DFT results

We ran HSE06 on Tm2ZnS4(001) surface in Pnma (terminated by Zn over a half layer of S, S and 4 Tm, from the bulk band edges) (remark: 4f levels left out) and found that its electron affinity (EA) is 3.30 eV.

When Sb2S3(011) surface in P21/m (terminated by S over S and S) is calculated with r2SCAN+rVV10, the shift of the outer S atoms toward the vacuum, relative to the slab midplane is 0.08 Å.

We ran r2SCAN+rVV10 on the (10-11) surface of Cu3TaTe3Se in R3m (ending in half a plane of Cu over 2 Te, from the bulk band edges) and found that its E_vac − E_VBM is 4.34 eV.

We ran HSE06 on a complex of hydrogen at an interstitial site and a boron vacancy defect in h-BN in P63/mmc and found that its M_tot (q = 0) is 2 μB, its M_tot (q = -1) is 1 μB and its M_tot (q = -2) is 0 μB.

When promethium at the strontium position in Sr6ZrO8 in Fm-3m (at the allowed chemical potentials that minimize its formation energy) is calculated with r2SCAN with HSE06 band edges (remark: further charges may be stable), the defect formation energy at the valence band maximum (q = +1) is -4.06 eV and the defect formation energy at the valence band maximum (q = -1) is 6.19 eV.

When a complex of a gallium vacancy defect and tungsten at the indium position in InGaZnO4 in P2/m (modeled as an ordered alloy) is calculated with HSE06 (remark: W_In–v_Ga can rearrange into a lower defect), the M_tot (q = +2) is 2 μB, the M_tot (q = +1) is 1 μB and the M_tot (q = -1) is 1 μB.

We ran r2SCAN+U on a random solid solution of LaSc0.75Ti0.25O3 in Pnma and found that its formation enthalpy is -3.83 eV atom⁻¹.

We ran r2SCAN with HSE06 band edges on a germanium antisite on the boron site in Sr3Ge2B6O16 in P-1 (2i site at (0.27, 0.74, 0.3), under the growth conditions most favorable for the defect) and found that its defect formation energy at the valence band maximum (q = +1) is -2.25 eV, its defect formation energy at the valence band maximum (q = 0) is 2.34 eV and its defect formation energy at the valence band maximum (q = -1) is 5.94 eV.

We ran r²SCAN on In2Mo3O12(010) surface in Pbcn (terminated by 4 O over Mo and 2 Mo) and found that its filled surface-state position with respect to the VB maximum is 2.16 eV and its mean of the two principal surface stresses (tension positive) is 0.3 N/m.

When fluorine at the oxygen position in AuAsO4 in C2/c (Wyckoff position 8f (0.02, 0.23, 0.07), chemical potentials set by the host's decomposition products) is calculated with r2SCAN with HSE06 band edges, the defect formation enthalpy with the Fermi energy at midgap is 1.49 eV.

We ran r2SCAN+rVV10 with HSE06 band edges on an indium vacancy defect in InGaAs2 in I-42d (at the allowed chemical potentials that minimize its formation energy) and found that its defect formation energy at the valence band maximum (q = +1) is 2.33 eV, its defect formation energy at the valence band maximum (q = -1) is 3.50 eV and its defect formation energy at the valence band maximum (q = -3) is 4.42 eV.

When Cl on O's site in CaSeO4 in I41/a is calculated with r2SCAN with HSE06 band edges, the unpaired electron number in the q = +1 state is 0.00, the unpaired electron number in the q = 0 state is 1 and the unpaired electron number in the q = -1 state is 0.00.